DFT results

| Crystal | Space group | Case | Theory | Result |
|---|---|---|---|---|
| beta-Hg2MoO4 | P2_1/c | +2.4% uniaxial strain parallel to [001] | r2SCAN+D3(BJ) | direction-averaged hole mass mh (harmonic mean) 0.823 m₀; strain energy per atom 0.591 meV/atom; uniaxial tensile stress (negative in compression) 0.506 GPa |
| Al2PAs | R3m | - | PBEsol | direction-averaged hole mass mh (harmonic mean) 0.278 m₀; GH 42.52 GPa; VRH-averaged elastic modulus E 108.2 GPa; C11 144.4 GPa; C12 51.26 GPa |